Computed values

| Crystal | Space group | Case | Theory | Remark | Substitutional energy [eV] |
|---|---|---|---|---|---|
| Ti2NbCo6Pt3 intermetallic | Pm, monoclinic | Ni_Pt (next to 8 Co, 2 Nb and 2 Ti), 1 in 6 | DFT-r2SCAN | doubtful: the cells may be in different spin or electronic states, so their differences needn't come from the stated change | -0.73 |
| IrCuAl2 intermetallic | Cmme, orthorhombic | Cd_Ir, 1 in 8 | PET-OMat-S (machine-learned potential) | - | 3.85 |
| Ba5Nb4O15 | P-3m1 | Cd substituting for Nb (3-fold site), 1 in 4 | DFT-HSE06 | - | 11.96 |
| mercury zinc sulfide (HgZn5S6) | P3m1, trigonal | P_S (site 5 of 6), 1 in 24 | DFT-PBEsol | - | 2.19 |
| B1 TaC | - | Cu_Ta, 1 in 16 | DFT-PBEsol | doubtful | 4.72 |
| Ge2SSe | P3m1, trigonal | Bi_Se, 1 in 9 | MACE-MPA-0 (machine-learned potential) | doubtful: it includes the strain energy of another functional's geometry | 1.22 |
| LaRhPdGa2 | I-4m2 | Au substituting for Pd, 1 in 5 | DFT-HSE06 | - | 0.92 |
| K3H2GeNO3 | P-1 | In substituting for Ge, 1 in 4 | r2SCAN+D3(BJ) | doubtful: it includes the strain energy of another functional's geometry | 3.90 |
| InSnBi | F-43m | Tl substituting for In, 1 in 8 | DFT-r2SCAN | - | -0.13 |
| MgGeAs2 | I-42d | Cu substituting for Mg, 1 in 8 | BLYP+D3 | doubtful: it includes the strain energy of another functional's geometry | 2.26 |
| MnAl | Pm-3m | Be substituting for Al, 1 in 16 | MACE-MPA-0 (machine-learned potential) | - | 0.63 |
| Ga2AlAsSb2 | Pm | Si substituting for Ga (site 3 of 4), 1 in 8 | DFT-HSE06 | doubtful: it includes the strain energy of another functional's geometry | 1.68 |
| Ti3Pd | Pm-3n | V substituting for Ti, 1 in 24 | DFT-HSE06 | - | 0.03 |
| corundum-type Ti2O3 | R-3c, rhombohedral | C_O, 1 in 24 | DFT-HSE06 | - | 5.57 |
| scandium gallium nitride (Sc6Ga2N) | Fm-3m, cubic | Cd_Ga, 1 in 8 | DFT-r2SCAN | - | 0.68 |
| Ga3InSe3S | - | Zn_Ga (next to 1 In, 1 S and 2 Se) in a sheet, 1 in 12 | DFT (LDA) | doubtful: it includes the strain energy of another functional's geometry | 0.84 |